Calculations on Mg2BeCd3Se6 (P3m1, No. 156) with DFT-PBEsol (remark: without LO-TO splitting) yield a maximum zone-center phonon frequency (no LO-TO splitting) of 522 1/cm. With PET-OMAD-S (machine-learned potential), we obtain for V7Ag (Im-3m, No. 229) (remark: without LO-TO splitting) a maximum zone-center phonon frequency (no LO-TO splitting) of 317 1/cm. With DFT-r2SCAN, we obtain for Co7SnAl4 (P-3m1, No. 164) (remark: doubtful; without LO-TO splitting) a maximum zone-center phonon frequency (no LO-TO splitting) of 366 1/cm. Calculations on TaNi7 (P-6m2, No. 187) with DFT-PBEsol (remark: without LO-TO splitting) yield a maximum zone-center phonon frequency (no LO-TO splitting) of 294 1/cm. Calculations on HgAsN (P3m1, No. 156) with PET-OMat-S (machine-learned potential) (remark: doubtful: it relaxed to a cell whose proportions differ from the given one's by over 8%; without LO-TO splitting) yield a maximum zone-center phonon frequency (no LO-TO splitting) of 569 1/cm. With PET-MAD-S 1.6 (machine-learned potential), we obtain for KAgCrO4 (I-4, No. 82) (remark: doubtful: it relaxed to a cell whose proportions differ from the given one's by over 8%; without LO-TO splitting) a maximum zone-center phonon frequency (no LO-TO splitting) of 884 1/cm. With DFT-PBEsol, we obtain for FeCo2Rh (C2/m) (remark: without LO-TO splitting) a maximum zone-center phonon frequency (no LO-TO splitting) of 274 1/cm. Calculations on ordered Zr1.5Ti0.5CIn (P3m1, No. 156) with DFT-PBEsol (remark: without LO-TO splitting) yield a maximum zone-center phonon frequency (no LO-TO splitting) of 602 1/cm. Calculations on AlCo5Ni4 (P3m1, No. 156) with SevenNet-0 (machine-learned potential) (remark: without LO-TO splitting) yield a maximum zone-center phonon frequency (no LO-TO splitting) of 404 1/cm. Calculations on ordered WSe1.2Te0.8 (P-3m1, No. 164) with rVV10 (remark: without LO-TO splitting) yield a maximum zone-center phonon frequency (no LO-TO splitting) of 246 1/cm. Calculations on V2RhNi (P4/mmm, No. 123) with DFT-HSE06 (remark: without LO-TO splitting) yield a maximum zone-center phonon frequency (no LO-TO splitting) of 291 1/cm. With vdW-DF, we obtain for Pb2ZrO4 (I4/mmm, No. 139) (remark: without LO-TO splitting) a maximum zone-center phonon frequency (no LO-TO splitting) of 517 1/cm.